Simulation summary

- orthorhombic WC (tungsten monocarbide) (space group Immm, No. 71), Ge_C, -1.5% biaxial strain in the (110) plane, 1/16 doping: GGA-PBE electronic density of states near the Fermi level (within about 0.4 eV) 0.474 states/eV per atom